Within DFT-LDA, the CaAg2S2(11-20) surface (P-3m1) (8.3 Å film) is found to have an electron affinity (EA) of 4.2 eV.
Within HSE06 hybrid DFT, the (100) surface of Nb2IrSi2 (P4/mbm) (12.2 Å film) (remark: doubtful) is found to have an electron affinity (EA) of 4.2 eV.
the Hg2ZnTe3(11-20) surface (P3m1) (9.0 Å film) was studied in r2SCAN+D3(BJ)-ATM, where its electron affinity (EA) equals 4.0 eV.
Within r2SCAN meta-GGA, the MgS(100) surface (P42/mnm) (10.2 Å film) is found to have an electron affinity (EA) of 2.8 eV.
the KCN(001) surface (Pmmn) (15.8 Å film) was studied in PBEsol+D3(BJ), where its electron affinity (EA) equals 1.8 eV.
the Cd2ZnTe3(100) surface (C2) (13.5 Å film) was studied in DFT (PBEsol), where its electron affinity (EA) equals 3.9 eV.
The (110) surface of Ga2Si2O7 (C2/m) (9.7 Å film) was studied in r2SCAN+D4, where its electron affinity (EA) equals 4.4 eV.
A 2D form of TaMoReS6 (Cm) (1 layer) was studied in BEEF-vdW, where its electron affinity (EA) equals 4.8 eV.